## P42/nmc Hf₀.₅Zr₀.₅O₂ containing 3.12% uncompensated V_O per O site, εxx = εyy = 0% referred to the polar phase's (111) plane, this phase's own lowest-energy orientation, one SQS realization, Hf₁₆Zr₁₆O₆₂
r2SCAN results
remark: not checked against measurements
computed energy gap (counting any defect levels): 1.34 eV

## electron-impact production of Cl⁺ from gaseous RuCl with neutral Ru and 2 free electrons in the final state
ωB97M-V//ωB97X-D3(BJ) results
remark: not checked against measurements; unsure, as CCSD(T) disagrees; includes a large, rough spin-orbit shift; an atom's spin-orbit lowering may be too small
thermochemical threshold at 0 K: 16.93 eV

## amorphous Ga-Zn-O with Ga:Zn = 1:5, Zn atom (bonded to 4 O; 3.76 Å from the defect) at an O vacancy (charge 0; the missing O was bonded to 4 Zn; nearest metals Zn at 1.4 Å, Zn at 1.9 Å, Zn at 1.9 Å, Ga at 3.3 Å and Zn at 3.5 Å)
LAK on r²SCAN geometries results
remark: such values missed their lab check; a learned potential made the glass
C_Q (e²qQ/h) of ⁶⁷Zn: -19.3 MHz

## amorphous In-Ga-Zn-O (In:Ga:Zn = 3:1:2), O atom (bonded to 2 In and 2 Ga; 3.55 Å from the defect) at an O vacancy (charge +2; the missing O was bonded to 1 In, 1 Ga and 2 Zn; nearest metals Zn at 2.6 Å, Zn at 2.9 Å, Ga at 3.1 Å, In at 3.1 Å and In at 3.4 Å)
LAK on r²SCAN geometries results
remark: such values missed their lab check; a learned potential made the glass; includes a lasting rearrangement of the glass
¹⁷O C_Q: 3.25 MHz

## dehydrated amorphous SiO₂ with strained, exposed Si sites and 1.4 free OH/nm², Cl atom (in Cl5Si2; bonded to Si; one of 5 alike) of reacted Si2Cl6 (split into Cl5Si2 (on O) and Cl (on Si)), coverage 0.69 × 10¹⁴ cm⁻²
r²SCAN ΔSCF on r²SCAN+rVV10 geometries results
remark: its lab check passed, but had no case like this; one small patch, and a learned potential made the glass; the surface is metastable, as it has a lower form; other products may be lower
EB(Cl 2p3/2) (adsorbate-free surface E_vac = 0, calibrated to one experimental line): 205.88 eV

## bare W(110), ordered monolayer of the phosphonic acid C10H6F17O3P (R-PO(OH)2 → RPO3* + H2, R = 1H,1H,2H,2H-perfluorodecyl), 2.36 molecules per nm², 1 per cell
rev-vdW-DF2 results
remark: this kind of calculation missed its lab check; such changes were mostly too negative
work-function modification Δϕ due to the coating: -0.66 eV

## Si-Ge bond-breaking step in wet etching of SiGe (modeled by the SiH₂(OH)-GeH₃ cluster) by liquid water, 3 additional explicit water molecules, pure water, associative mechanism
PBE0-D3(BJ)/SMD//B3LYP-D4 results
remark: this method missed its lab check; the change with temperature is unreliable; ωB97M-V's barriers for Ge and SiGe are far above those from measured etch rates
log10 of the pseudo-first-order Eyring rate constant per bond in s⁻¹ at 80 °C in pure water: -1.4
log10 of the pseudo-first-order Eyring rate constant per bond in s⁻¹ at 160 °C in pure water: -0.3

## amorphous Si₂N₂O functionalized with NH₂ at 1.7/nm², OH at 3.4/nm² and NH at 3.4/nm², reaction N-H* + B2H6 → N-B2H5* + H2, at a gas pressure of 10 Pa, in a 1.18 nm² simulation cell
transition-state theory on optB88-vdW//r²SCAN+rVV10 results
remark: r2SCAN+rVV10 missed its lab check on sticking probabilities; a lower path may exist; its edge-sharing tetrahedra may be unusually reactive; one patch of a glass that a learned potential made; other bonds change too; the slab has a lower form; with estimated vibrations
base-10 logarithm of the unimolecular rate constant from the adsorbed state in s⁻¹ at 250 °C: 0.1

## O in place of one Ru atom 0.3 Å below the Ru(10-11) surface, O relaxes off the site
rev-vdW-DF2 results
remark: metastable, as the impurity lies lower away from the site
O z-coordinate relative to the top atoms of the clean slab (positive towards vacuum): 0.82 Å
O displacement from the ideal lattice site: 2.28 Å
O–Ru nearest-neighbour distance: 2.00 Å
atoms-in-molecules (AIM) charge of oxygen: -0.87 e
Δr_max (host atoms): 0.13 Å

## MoO2(acac)2 adsorbed on Mo(110) precovered with 9.1 H per nm², 1.75 nm² cell, acac: acetylacetonate
RPBE//rev-vdW-DF2 results
remark: the same calculation in rev-vdW-DF2 missed its lab check on clean surfaces; an adsorbed state may be short-lived
shift in adsorption energy vs. the clean surface (positive if weaker): 0.53 eV

## amorphous In-Ga-O with In:Ga = 3:1, O atom (bonded to 4 In; 3.89 Å from the defect) at an O vacancy (charge +2; the missing O was bonded to 3 In; nearest metals In at 2.3 Å, In at 2.4 Å, In at 2.5 Å, In at 2.8 Å and Ga at 3.7 Å)
r2SCAN results
remark: such values missed their lab check; a learned potential made the glass; the sign means little, as η is near 1
¹⁷O C_Q: 2.03 MHz
asymmetry parameter of the nuclear quadrupole interaction: 0.99

## amorphous In-Ga-Zn oxide (In:Ga:Zn = 1:1:4), O atom (bonded to 2 In and 2 Zn; 3.06 Å from the defect) at an O vacancy (charge +2; the missing O was bonded to 1 In and 3 Zn; nearest metals In at 1.6 Å, Zn at 2.5 Å, Zn at 2.5 Å, Zn at 2.7 Å and Ga at 3.0 Å)
r2SCAN results
remark: such values missed their lab check; a learned potential made the glass
¹⁷O C_Q: -2.82 MHz
asymmetry parameter of the nuclear quadrupole interaction: 0.16

## (10-10) face of AlN whose topmost Al atoms each carry one NH₂ and whose topmost N atoms each carry one H, band of the bend of NH bonded to Al and Hf (mixed with the symmetric N-C stretch of CH3 bonded to N; the higher in wavenumber of 2 such; one mode per cell) at the reacting site after the step N-H* + Hf(NMe2)4 → N-Hf(NMe2)3* + HNMe2, 0.9 nm² per periodic cell
r²SCAN+rVV10 results
remark: not checked against measurements; noisy force constants; the product may have lower forms
infrared intensity per cell for polarization perpendicular to the surface: 69 km/mol

## hexagonal palladium silicide (P-62m), unsupported 1.12-nm-thick nanosheet with (10-10) faces, made, 14 atomic planes, both surfaces ending in Pd 0.34 Å above the adjacent Si plane as cut
RPBE on rescaled r²SCAN geometries results
remark: this method missed its lab check on elements' work functions
WF: 4.52 eV

## HfO₂ glass, reaction Hf-O + HF → Hf-F + H-O of one molecule with one Hf-O bond, one 1.92 Å bond screened for low saddle-point and product energies, nearest neighbours 7 O for the attacked Hf and 2 Hf for the leaving O, whose bond angle is 113°
PBE0-D3(BJ) on r²SCAN+rVV10 geometries results
remark: the same calculation in r2SCAN+rVV10 missed its lab check on reaction energies; a learned potential made the glass; other bonds change too; the search is unsure in glasses with a metal; the molecule falls apart with no barrier; the attacked bond doesn't fully break
energy of the product minus that of the free molecule plus the empty glass: -1.54 eV

## orthorhombic molybdenum mononitride (Pnma), point defect Ag(Mo)
optB86b-vdW on r²SCAN geometries results
remark: not checked against measurements; the perfect host can distort, which makes this less sure
Ag impurity formation energy, referenced to bulk Ag and bulk Mo: 3.72 eV